Computed values

Q: What does dielectric-dependent r2SCAN hybrid on r2SCAN geometries give for substitutional Pd on the Si site at a perfect 60° dislocation in Si [Fd-3m] (Burgers vector 1/2⟨110⟩, line along ⟨110⟩, glide plane (111), core structure: glide set, with a 5/7 ring and its core atoms paired along the line, one defect per 15.4 Å of line) (remark: the same calculation in r2SCAN missed its lab check)?
A: The defect–dislocation binding energy for q = 0, positive for attraction is 2.05 eV.

Task: estimate the r2SCAN result for substitutional Cr on the Si site at the C-core 90° Shockley partial in SiC [F-43m] (Burgers vector 1/6⟨112⟩, line along ⟨110⟩, glide plane (111), core structure: glide set, with the double-period reconstruction, one defect per 12.3 Å of line) (remark: this method missed its lab check in Si).
Answer: defect–dislocation binding energy for q = 0, positive for attraction 0.69 eV